1. magnesium mercury oxide (Mg5HgO6) [No. 10]: RPBE conduction-band effective mass 0.30 m₀
2. lead zirconium hafnium oxide (Pb2ZrHfO6) [No. 99], (001)-plane biaxial strain: +1%: PBE conduction-band effective mass 0.34 m₀
3. thallium vanadium oxide (Tl4V2O7) [No. 164], ε_[1-100] = +1%, uniaxial: PBE (remark: doubtful) conduction-band effective mass 1.32 m₀
4. MoWSe2Te2 [No. 187], ε_[1-100] = +1.5%, uniaxial: PBE+rVV10L conduction-band effective mass 0.47 m₀
5. AlB3N2P2 [No. 25]: PBEsol conduction-band effective mass 0.50 m₀
6. sodium scandium copper oxide (NaSc2CuO4) [No. 12]: PBE conduction-band effective mass 0.65 m₀
7. BiSbSeTe2, sheet, +3% uniaxial strain in its plane, at right angles to a shortest lattice vector: PW91 conduction-band effective mass 0.10 m₀
8. tungsten molybdenum sulfide (WMo3S8) [No. 25]: r2SCAN+rVV10 (remark: doubtful) conduction-band effective mass 0.70 m₀
9. lithium tantalum niobium oxide (Li2TaNbO6) [No. 146]: vdW-DF-cx (remark: doubtful) conduction-band effective mass 1.21 m₀
10. B4AlSbAs4 [No. 8], +1.5% [010]/[001] shear strain: PBE (remark: doubtful) conduction-band effective mass 0.45 m₀
11. bismuth gallium aluminum selenide (Bi2Ga2Al2Se9) [No. 55]: mBJ conduction-band effective mass 0.20 m₀
12. YPb2TaO6 [Amm2], +4.5% uniaxial strain along [010]: PBEsol conduction-band effective mass 0.46 m₀
13. Zr2HfSiO8 [No. 47]: PBEsol conduction-band effective mass 0.55 m₀
14. KScHf2O6 [P4/mmm]: PBE (remark: doubtful) conduction-band effective mass 0.95 m₀
15. KLaTi2O6 [P4/mmm], +3.6% shear strain between [100] and [001]: PBEsol conduction-band effective mass 0.60 m₀
16. indium gallium phosphide (In4GaP5) [No. 8]: LDA conduction-band effective mass 0.06 m₀